Computed values

We ran r2SCAN+rVV10 on the reaction Ge-Se + H2 → Ge-H + H-Se of one molecule with one Ge-Se bond in amorphous GeSe network (at one 2.48 Å bond picked for a low transition state, with the attacked Ge bonded to 2 Se and 2 Ge, and the leaving Se to 2 Ge at an angle of 86° to the bond, at the transition state) (remark: a learned potential made the glass) and found that its QTAIM charge of the attacked Ge center is 0.41 e, its QTAIM charge of the leaving Se atom is -0.56 e, its AIM charge on the attacking hydrogen atom from the reactant molecule is -0.18 e and its q_Bader(transferred H) is 0.12 e.